DFT results

[optB88-vdW on rev-vdW-DF2 geometries] bare Al(111), ordered monolayer of the phosphonic acid C12H27O3P (R-PO(OH)2 → RPO3* + H2, R = dodecyl), 3.63 molecules per nm², 1 per cell (remark: not checked against measurements; noisy by about 0.05 eV): φ (uncoated substrate) = 4.23 eV